Crystal  Case  Theory  Remark  Stable charge state q for E_F anywhere in the Si0.75Ge0.25 band gap [e]
Ge dangling bond (backed by two Si and one Ge) with added H near the interface of SiO2 on relaxed Si0.75Ge0.25(001)  distance from interface 1 into the Si0.75Ge0.25: 0.9 Å  hybrid DFT (HSE06)  one site in one model; shallow levels aren't counted; a lower structure may be missing  0.00
Si dangling bond (backed by two Ge and one Si) with P in place of the Si near the interface of HfO2/SiO2 on Si0.75Ge0.25(001) strained to Si  0.6 Å into Si0.75Ge0.25 from interface 4, bottom Si0.75Ge0.25 (001) face / SiO2  DFT (r2SCAN)  one site in one model; shallow levels aren't counted  0.00